First-principles data

## KSnBr3 in R-3, #148
r2SCAN+rVV10 results
volume: 37.9 Å³ per atom

## 900 °C-annealed GaN with an AlN content of 29% and magnesium doping of 10^16.5 cm⁻³ (growth conditions: 1000 °C, anion share 1, 10^0 bar hydrogen)
Our DFT code (r2SCAN) results
remark: hydrogen from H2 or its compound with the anion, whichever gives it the lower chemical potential
Fermi level EF at T = 300 K: 0.239 eV

## Rb2Zn3O4 in C2/c, #15
r2SCAN+rVV10 results
volume: 15.2 Å³ per atom

## (0001)-oriented K3Ag3As2 surface in R-3m, #166
r2SCAN+rVV10 results
E_vac − E_VBM (semilocal DFT): 2.63 eV
EA (semi-local DFT): 1.34 eV

## HfO2: monoclinic HfO2 with 1 Ti and 2 H added, and 1 Hf removed, structure 8948a8
r2SCAN results
energy referenced to the starting point: -2.50 eV

## GaSb:Be ([Be] = 10^19.72 cm⁻³, growth temperature 500 °C, anion share 0.8)
VASP (PBEsol) results
remark: in holes, at the solubility limit
log₁₀ of the upper limit on doping in cm⁻³: 20.32

## SrZnF4 in I41/a, #88
r2SCAN results
calculated band gap: 5.92 eV

## YAuGe in P63mc, (10-10) surface
PBE results
E_surf: 1.33 J m-2

## (101)-oriented CaLa2PtGe2 surface in P21/m, #11
r2SCAN results
work function φ: 2.41 eV

## (0001)-oriented LiTh4Sb2Te3 surface in P-3m1, #164, terminated at a different atomic plane
r2SCAN+rVV10 results
E_surf: 0.55 J m-2

## Al2GaInP4 on Si at +1.25% strain, cation first
Our DFT code (r2SCAN) results
remark: positive if it keeps its carrier in the second material
VBO: 1.12 eV
conduction-band discontinuity ΔEC: 0.179 eV

## Al2O3: the α-Al2O3(0001) surface with 1 C, 1 F, 1 O and 1 H added, structure 66f97c
Our DFT code (PBEsol) results
energy referenced to the starting point: -8.60 eV

## Si: silicon with 3 Cu added and 1 Si removed, in charge state +1, structure 7ec893
Our DFT code (PBEsol) results
energy referenced to the starting point: -1.29 eV

## RbNdTi2O6 in P4/mmm, #123
r2SCAN results
formation energy from the elements: -3.25 eV per atom

## TiVN2 in R-3m, #166, spin-paired calculation
r2SCAN results
formation energy from the elements: -1.56 eV per atom

## GaAlSeS2 in P-3m1, #164
r2SCAN+rVV10 results
formation energy from the elements: -0.95 eV per atom

## (100)-oriented Yb2Pd2Cd surface in P4/mbm, #127
r2SCAN results
E_surf: 1.08 J m-2

## SrCoN in Cmcm, #63
r2SCAN+rVV10 results
crystal density: 5.07 g/cc
E_compound − E_competing phases: 6 meV atom⁻¹
atomization energy per atom: 4.52 eV per atom

## BaZr(BO3)2 in R-3, #148
r2SCAN results
crystal density: 4.37 g/cc
E_compound − E_competing phases: -29 meV atom⁻¹
atomization energy per atom: 6.89 eV per atom

## K4NaAlO4 in Pban, #50
HSE06 results
calculated band gap: 3.91 eV

## Ir(111)-supported Pd3Zn with an applied strain of −0.3% at 180 °C
Our DFT code (PBE) results
εd: -2.36 eV
E_exch with layer 2 (minimum): 0.58 eV
vibrational frequency of the C–O stretch of CO on the atop site: 2056 cm⁻¹
θ(CO): 0.50 ML

## InSb at +0.5% strain
PBEsol results
mixing energy relative to the binary end members: 0.0 meV atom⁻¹

## TiN: the TiN(001) surface with 1 Hf, 1 N and 2 H added, structure 93dc1a
Our DFT code (PBEsol) results
energy referenced to the starting point: -4.98 eV

## surface with F–Si(O)–O–Si–NH2 dimers at an applied strain of +1%
PBE results
sum of the strain and steric energies: 0.23 eV per dimer
ionisation energy: 5.24 eV